First-principles data

PBEsol+SOC gives LaIrGe (lanthanum iridium germanide) in I4_1md a resistivity ρ_a at T = 300 K of 120 uOhm cm and a resistivity ρ_c at T = 300 K of 97 uOhm cm.

PBEsol+SOC gives intermetallic TaRh2Zn in I4/mmm a resistivity ρ_a at T = 300 K of 35 uOhm cm and a resistivity ρ_c at T = 300 K of 5.5 uOhm cm.

DFT-r2SCAN predicts that MoSi2-type PdZr2 in I4/mmm has a resistivity ρ_a at T = 300 K of 20 uOhm cm and a resistivity ρ_c at T = 300 K of 23 uOhm cm.

DFT-PBEsol gives Ni5Pd3 in P4/mmm a resistivity ρ_a at T = 300 K of 3.8 uOhm cm and a resistivity ρ_c at T = 300 K of 4.7 uOhm cm.

DFT-r2SCAN predicts that Cu4Ge (copper germanide) in I4/m has a resistivity ρ_a at T = 300 K of 6.6 uOhm cm and a resistivity ρ_c at T = 300 K of 6.8 uOhm cm.

PBEsol+SOC gives Hf4GaGe (hafnium gallium germanide) in I422 a resistivity ρ_a at T = 300 K of 44 uOhm cm and a resistivity ρ_c at T = 300 K of 22 uOhm cm.

DFT-r2SCAN predicts that ThCoGa in P-62m has a resistivity ρ_a at T = 300 K of 74 uOhm cm and a resistivity ρ_c at T = 300 K of 40 uOhm cm.

DFT-r2SCAN gives CaNiGe2 (calcium nickel germanide) in Cmcm a resistivity ρ_a at T = 300 K of 22 uOhm cm, a b-axis resistivity at 300 K of 33 uOhm cm and a resistivity ρ_c at T = 300 K of 16 uOhm cm.

DFT-r2SCAN gives intermetallic TmPtAl in Pnma a resistivity ρ_a at T = 300 K of 23 uOhm cm, a b-axis resistivity at 300 K of 23 uOhm cm and a resistivity ρ_c at T = 300 K of 44 uOhm cm.

DFT-r2SCAN gives Sr3Al2Ge2 (strontium aluminum germanide) in Immm a resistivity ρ_a at T = 300 K of 39 uOhm cm, a b-axis resistivity at 300 K of 52 uOhm cm and a resistivity ρ_c at T = 300 K of 640 uOhm cm.

DFT-r2SCAN gives intermetallic LuAu4 in I4/m a resistivity ρ_a at T = 300 K of 11 uOhm cm and a resistivity ρ_c at T = 300 K of 11 uOhm cm.

DFT-r2SCAN predicts that intermetallic Y6MgAl5 in Cmmm has a resistivity ρ_a at T = 300 K of 33 uOhm cm, a b-axis resistivity at 300 K of 26 uOhm cm and a resistivity ρ_c at T = 300 K of 24 uOhm cm.

PBEsol+SOC predicts that intermetallic Sc4PdPt2Zn in R-3m has a resistivity ρ_a at T = 300 K of 39 uOhm cm and a resistivity ρ_c at T = 300 K of 47 uOhm cm.

DFT-r2SCAN gives intermetallic Y3Pd2AgIn3 in P-62m a resistivity ρ_a at T = 300 K of 54 uOhm cm and a resistivity ρ_c at T = 300 K of 21 uOhm cm.

PBEsol+SOC predicts that intermetallic AuSn in Pnma has a resistivity ρ_a at T = 300 K of 19 uOhm cm, a b-axis resistivity at 300 K of 19 uOhm cm and a resistivity ρ_c at T = 300 K of 16 uOhm cm. Experiment gives AuSn (P63/mmc) a resistivity of 8 μΩ cm (298 K).

DFT-r2SCAN gives ZrNb3C4 (zirconium niobium carbide) in R-3m a resistivity ρ_a at T = 300 K of 35 uOhm cm and a resistivity ρ_c at T = 300 K of 35 uOhm cm.

PBEsol+SOC predicts that Mg2PtSi (magnesium platinum silicide) in P6_3/mmc has a resistivity ρ_a at T = 300 K of 10 uOhm cm and a resistivity ρ_c at T = 300 K of 89 uOhm cm.

PBEsol+SOC predicts that NiPo in P6_3/mmc has a resistivity ρ_a at T = 300 K of 22 uOhm cm and a resistivity ρ_c at T = 300 K of 21 uOhm cm.

DFT-r2SCAN predicts that intermetallic BaAu5 in P6/mmm has a resistivity ρ_a at T = 300 K of 42 uOhm cm and a resistivity ρ_c at T = 300 K of 16 uOhm cm.

DFT-PBEsol predicts that intermetallic MnAu in P4/mmm has a resistivity ρ_a at T = 300 K of 19 uOhm cm and a resistivity ρ_c at T = 300 K of 27 uOhm cm.

PBEsol+SOC predicts that Bi2SbTe in R-3m has a resistivity ρ_a at T = 300 K of 22 uOhm cm and a resistivity ρ_c at T = 300 K of 20 uOhm cm.

DFT-r2SCAN gives YNiGe3 (yttrium nickel germanide) in Cmmm a resistivity ρ_a at T = 300 K of 19 uOhm cm, a b-axis resistivity at 300 K of 88 uOhm cm and a resistivity ρ_c at T = 300 K of 24 uOhm cm.

DFT-r2SCAN predicts that NdNi2As2 in P4/nmm has a resistivity ρ_a at T = 300 K of 27 uOhm cm and a resistivity ρ_c at T = 300 K of 36 uOhm cm.

DFT-r2SCAN gives W2C in Pbcn a resistivity ρ_a at T = 300 K of 27 uOhm cm, a b-axis resistivity at 300 K of 45 uOhm cm and a resistivity ρ_c at T = 300 K of 30 uOhm cm. When it is measured, the resistivity is 76 μΩ cm (orthorhombic).

DFT-r2SCAN gives GeSiTe2Zr2 in P-4m2 a resistivity ρ_a at T = 300 K of 13 uOhm cm and a resistivity ρ_c at T = 300 K of 150 uOhm cm.

DFT-r2SCAN gives L10 PdZn in P4/mmm a resistivity ρ_a at T = 300 K of 5.0 uOhm cm and a resistivity ρ_c at T = 300 K of 2.7 uOhm cm.

DFT-PBEsol gives intermetallic Fe2Co3 in I4/mmm a resistivity ρ_a at T = 300 K of 2.5 uOhm cm and a resistivity ρ_c at T = 300 K of 2.4 uOhm cm.

DFT-PBEsol gives BFe6Ge2 in P-62m a resistivity ρ_a at T = 300 K of 27 uOhm cm and a resistivity ρ_c at T = 300 K of 18 uOhm cm.

PBEsol+SOC predicts that intermetallic YAuAl3 in I4mm has a resistivity ρ_a at T = 300 K of 15 uOhm cm and a resistivity ρ_c at T = 300 K of 31 uOhm cm.

DFT-r2SCAN predicts that Co2Al2Ge in P-3m1 has a resistivity ρ_a at T = 300 K of 9.8 uOhm cm and a resistivity ρ_c at T = 300 K of 17 uOhm cm.

PBEsol+SOC gives intermetallic BaIrAl2 in Cmcm a resistivity ρ_a at T = 300 K of 32 uOhm cm, a b-axis resistivity at 300 K of 120 uOhm cm and a resistivity ρ_c at T = 300 K of 37 uOhm cm.

DFT-r2SCAN predicts that intermetallic Sc2Rh4InGa in P4/mmm has a resistivity ρ_a at T = 300 K of 9.4 uOhm cm and a resistivity ρ_c at T = 300 K of 8.8 uOhm cm.